Relaxed structures from a DFT study of the reaction RhCl(CO)2* → RhCl(CO)* + CO* on Si-terminated MnP-type RhSi(011) (axes b < a < c) precovered with 20.2 Rh per nm²

They can include metastable forms and reference structures, such as a clean host or a free molecule. Learned potentials proposed many of the starting structures, and made any amorphous part.

A slab (Rh80Si48), relaxed in rev-vdW-DF2 with the first 48 atoms held:
128
Lattice="13.2151 0 0 -5.5688 11.9845 0 0 0 27.5" pbc="T T F"
Si 12.645 1.027 6
Si 5.431 1.414 6
Si 7.949 4.023 6
Si 0.735 4.41 6
Si 3.253 7.019 6
Si 9.255 7.406 6
Si -1.443 10.016 6
Si 4.559 10.403 6
Rh 10.353 0.718 6.726
Rh 1.421 2.201 6.726
Rh 5.657 3.714 6.726
Rh 9.94 5.197 6.726
Rh 0.961 6.71 6.726
Rh 5.244 8.194 6.726
Rh -3.735 9.707 6.726
Rh 0.548 11.19 6.726
Rh 3.475 0.243 6.992
Rh 7.711 1.756 6.992
Rh -1.221 3.239 6.992
Rh 3.015 4.752 6.992
Rh 7.298 6.235 6.992
Rh -1.681 7.748 6.992
Rh 2.602 9.231 6.992
Rh 6.838 10.744 6.992
Si 3.701 2.543 7.718
Si 9.702 2.93 7.718
Si -0.995 5.539 7.718
Si 5.006 5.926 7.718
Si 7.524 8.535 7.718
Si 0.31 8.922 7.718
Si 2.828 11.531 7.718
Si -4.386 11.918 7.718
Si 0.161 2.173 8.795
Si 6.162 2.559 8.795
Si 8.68 5.169 8.795
Si 1.466 5.556 8.795
Si 3.984 8.165 8.795
Si -3.23 8.552 8.795
Si -0.712 11.161 8.795
Si 5.289 11.548 8.795
Rh 6.848 0.35 9.521
Rh 11.084 1.863 9.521
Rh 2.152 3.346 9.521
Rh 6.388 4.859 9.521
Rh -2.544 6.343 9.521
Rh 1.692 7.856 9.521
Rh 5.975 9.339 9.521
Rh -3.004 10.852 9.521
Rh 4.234 1.411 9.779
Rh 8.46 2.935 9.784
Rh -0.471 4.399 9.774
Rh 3.754 5.927 9.764
Rh 8.056 7.401 9.765
Rh -0.937 8.919 9.76
Rh 3.346 10.396 9.772
Rh 7.575 11.919 9.763
Si 4.408 3.736 10.541
Si -0.305 6.729 10.546
Si 5.789 7.063 10.524
Si 8.214 9.736 10.524
Si 9.088 0.735 10.562
Si 1.974 1.061 10.552
Si 10.485 4.068 10.563
Si 1.082 10.059 10.56
Si -2.466 9.723 11.538
Si 5.633 0.356 11.571
Si 11.586 0.73 11.563
Si 0.901 3.312 11.551
Si 6.942 3.745 11.571
Si 9.463 6.356 11.592
Si 2.191 6.714 11.566
Si 4.701 9.332 11.573
Rh 3.345 0.076 12.29
Rh 7.649 1.576 12.32
Rh -1.376 3.065 12.322
Rh 2.918 4.518 12.261
Rh 7.162 6.068 12.254
Rh -1.734 7.551 12.303
Rh 2.434 9.049 12.305
Rh 6.706 10.498 12.276
Rh 0.607 0.976 12.444
Rh 4.445 7.016 12.443
Rh 8.737 8.5 12.425
Rh 4.976 2.535 12.469
Rh 9.189 4.106 12.521
Rh 0.238 5.472 12.452
Rh -0.232 10.037 12.503
Rh 4.053 11.49 12.481
Si 6.618 8.064 13.557
Si 3 2.012 13.748
Si 4.866 4.987 13.72
Si -1.761 5.087 13.722
Si 9.543 2.05 13.793
Si 0.059 8.009 13.845
Si -4.633 10.96 13.789
Si 2.059 11.009 13.761
Rh 5.73 0.32 13.946
Rh 11.477 0.795 13.945
Rh 1.039 3.157 13.911
Rh 2.06 6.804 13.922
Rh -2.655 9.81 13.887
Rh 6.857 3.849 13.969
Rh 9.544 6.386 14.024
Rh 4.695 9.227 14.006
Rh 7.088 6.267 15.036
Rh -1.329 3.203 15.138
Rh 2.975 4.63 15.134
Rh 3.395 0.171 15.184
Rh 0.552 0.83 15.23
Rh 7.667 1.749 15.233
Rh 0.319 5.199 15.197
Rh 4.308 6.843 15.206
Rh 8.393 8.489 15.173
Rh 2.231 9.131 15.181
Rh 6.73 10.649 15.235
Rh 4.819 2.375 15.263
Rh 9.225 3.956 15.254
Rh -0.463 9.939 15.304
Rh 3.885 11.304 15.297
Rh -2.349 8.281 15.86
Rh -2.035 5.717 16
Rh 10.134 1.629 16.116
Rh 2.326 2.397 16.139
Rh 5.435 4.669 16.126
Rh 0.109 7.535 16.098
Rh 1.4 11.457 16.118
Rh 6.014 8.4 16.176
Rh -3.918 10.595 16.194
